Crystal	System	Method	Remark	Result
wurtzite ZnO doped with Sc (12.5% of cation sites), charge-compensated by cation vacancies (6.25% of cation sites)	cell and ions relaxed to zero stress, one Zn39Sc6O48 SQS cell, single ferroelectric domain	DFT-LDA	the same calculation in r2SCAN+rVV10 missed its lab check	33 component of the piezoelectric strain tensor d 20.4 pm/V; 31 component of the piezoelectric strain tensor d -8.2 pm/V; 15 component of the piezoelectric strain tensor d -10.7 pm/V; piezoelectric strain coefficient d33,f of a laterally clamped film, along c 10.17 pm/V
N,Cl-codoped polar orthorhombic ZrO2 (Pca2_1) with N on 1.56% and Cl on 1.56% of the anion sites	σ = 0, Zr32O62NCl simulation cell, monodomain, direction 1 = longest axis, direction 3 = +P defined from the fluorite structure	DFT (r2SCAN)	not checked against measurements	33 component of the piezoelectric strain tensor d -1.9 pm/V; 31 component of the piezoelectric strain tensor d -4.3 pm/V; 32 component of the piezoelectric strain tensor d -3.1 pm/V; 15 component of the piezoelectric strain tensor d -4.2 pm/V; 24 component of the piezoelectric strain tensor d 8.5 pm/V; piezoelectric strain coefficient d33,f of a laterally clamped film, along c -4.04 pm/V
wurtzite-type GaN with strontium substituted on 8.33% and tin on 8.33% of the cation sites	cell and ions relaxed to zero stress, one Ga40Sr4Sn4N48 SQS cell, single ferroelectric domain	DFT (r2SCAN)	the same calculation in r2SCAN+rVV10 missed its lab check	33 component of the piezoelectric strain tensor d 3.4 pm/V; 31 component of the piezoelectric strain tensor d -1.7 pm/V; 15 component of the piezoelectric strain tensor d -4.2 pm/V; piezoelectric strain coefficient d33,f of a laterally clamped film, along c 2.32 pm/V
wurtzite-type GaN with beryllium substituted on 16.7% and germanium on 16.7% of the cation sites	cell and ions relaxed to zero stress, one Ga32Be8Ge8N48 SQS cell, single ferroelectric domain	DFT-LDA	the same calculation in r2SCAN+rVV10 missed its lab check	33 component of the piezoelectric strain tensor d 2.2 pm/V; 31 component of the piezoelectric strain tensor d -1.2 pm/V; 15 component of the piezoelectric strain tensor d -2.5 pm/V; piezoelectric strain coefficient d33,f of a laterally clamped film, along c 1.67 pm/V
wurtzite-type GaN with strontium substituted on 25% and titanium on 25% of the cation sites	cell and ions relaxed to zero stress, one Ga24Sr12Ti12N48 SQS cell, single ferroelectric domain	hybrid DFT (HSE06)	the same calculation in r2SCAN+rVV10 missed its lab check	33 component of the piezoelectric strain tensor d 8.7 pm/V; 31 component of the piezoelectric strain tensor d -3.5 pm/V; 15 component of the piezoelectric strain tensor d -3.8 pm/V; piezoelectric strain coefficient d33,f of a laterally clamped film, along c 5.36 pm/V
polar orthorhombic (Pca21) Hf0.5Zr0.5O2 with Ge on 3.12% of the cation sites and Ce on 3.12% of the cation sites	stress-free, one quasi-random Hf15Zr15GeCeO64 cell, single domain, axis 1 the long one and 3 along the polarization as counted from fluorite	hybrid DFT (HSE06)	not checked against measurements	33 component of the piezoelectric strain tensor d -1.8 pm/V; 31 component of the piezoelectric strain tensor d -5.4 pm/V; 32 component of the piezoelectric strain tensor d -1.8 pm/V; 15 component of the piezoelectric strain tensor d -5.0 pm/V; 24 component of the piezoelectric strain tensor d 7.8 pm/V; piezoelectric strain coefficient d33,f of a laterally clamped film, along c -3.68 pm/V